DFT results

At the EAM (force field) level, Al4CoPt3 (R3) (P = 4.5 GPa) shows a volume of 14 Å³/atom. At the PBEsol level, Cu4S4Zr (I-42m) (under biaxial strain of +0.8% in the (110) plane) shows an energy relative to the unstrained cell of 1.096 meV/atom and a mean in-plane stress, positive in tension of 1.218 GPa. At the LDA level, Ag2CdPbO4 (I-42m) shows a volume of 16 Å³/atom. At the WC level, CuO (P42/mmc) (-2.4% uniaxial strain along [100], other dimensions held) shows a computed band gap of 0.0 eV. According to PET-OMat-S (machine-learned potential), Li2SrGeS4 (I-42m) has a mean lattice thermal conductivity at 300 K of 2.459 W/(m K), a lattice thermal conductivity across the c axis at 300 K of 2.714 W/(m K), a lattice thermal conductivity along the c axis at 300 K of 1.948 W/(m K) and a mean lattice thermal conductivity at 300 K with a single isotope of each element of 2.487 W/(m K). At the WC level, In2LiRu (Fm-3m) (remark: without LO-TO splitting) shows a top optical phonon of 350 cm-1. At the r2SCAN level, GeLa3SSe (C2) shows a volume of 29 Å³/atom. At the r2SCAN level, GeSc (Cmcm) shows a lowest optical phonon at the zone centre (negative if imaginary) of 115.5 cm⁻¹. According to MACE-MPA-0 (machine-learned potential), AgAlHfNi (P63mc) has a lowest optical phonon at the zone centre (negative if imaginary) of 74.47 cm⁻¹. At the LDA level, AsGa7N2P4 (R3m) (remark: doubtful: it includes the strain energy of another functional's geometry) shows an energy of formation of -0.3 eV/atom. At the PBEsol level, GeO4Pb (P-421m) shows a bulk modulus of 167 GPa. At the rVV10 level, O3Sn2 (P21/c) (under biaxial strain of -2.25% in the (001) plane) shows a computed smallest direct gap of 1.452 eV. At the PET-OMAD-S (machine-learned potential) level, ordered InAs0.8Sb0.2 (R3m) (remark: without LO-TO splitting) shows a top optical phonon of 216 cm-1. According to optB88-vdW, Ca2Sn3O8 (C2/m) (+2% uniaxial strain along [010], other dimensions held) has an energy relative to the unstrained cell of 3.546 meV/atom and a uniaxial stress, positive in tension of 3.895 GPa. At the BEEF-vdW level, NNbTi (P4/nmm) shows a volume of 13 Å³/atom. At the HSE06+D3(BJ) level, PdSTaTe3 (Cm) (using the PtPdTe3S cell parameters) shows a computed band gap of 0.0 eV. According to PBEsol, N4Ta3Zr (P-6m2) has an energy of formation of -1.4 eV/atom. At the HISS level, CoIrPt4 (C2/m) shows a net moment of 0.9 μB/atom. According to PBEsol+D3, Cd4MgS4Se (R3m) (+0.8% biaxial strain in the (11-20) plane) has a computed smallest direct gap of 0.949 eV. According to HSE06, AgAuIn2Bi2 (F222) (remark: doubtful: it relaxed to a cell whose proportions differ from the given one's by over 8%) has a bulk modulus of 58 GPa. According to HSE06, InRu2Y3 (P4/mmm) (under biaxial strain of -2% in the (110) plane) has a computed band gap of 0.0 eV. At the LDA level, Cu2CdI4 (I-42m) shows an energy of formation of -0.6 eV/atom. At the SOGGA level, GeLi2MoN4 (I-4) shows a volume of 12 Å³/atom. At the r²SCAN+rVV10 level, AlSiTe3 (C2/m) shows a mean distance from the Al site to its 6 nearest neighbours of 2.835 Å.